The (101) facet of Sc2HfP2 (scandium hafnium phosphide) in No. 127 (12.7 Å thin film) was studied in r2SCAN, where its work function equals 3.65 eV. Within LDA, the (110) facet of Sc5ZrRh4 intermetallic in No. 123 (9.0 Å thin film) is found to have a work function of 3.53 eV. Within HSE12s+SOC, the (110) facet of WIr2Al intermetallic in No. 123 (4.0 Å thin film) is found to have a work function of 4.87 eV. Within r²SCAN+rVV10, the (110) facet of ScNiAl4 intermetallic in No. 11 (7.6 Å thin film) is found to have a work function of 4.14 eV.